Calculated properties

formula	case	method	remark	shortest bond length Zr-O [Å]	longest bond length Zr-O [Å]	bond length Zr-S (to the adsorbate) [Å]
bare monoclinic ZrO2(-111)	surface Zr atom (bonded to 6 O, and to S of the adsorbate; 1.1 Å below the adsorbate-free surface's top heavy atom) beside intact adsorbed MeSH, coverage 0.75 per nm²	r2SCAN+rVV10	at best metastable, as a reacted form is lower	2.09	2.29	2.81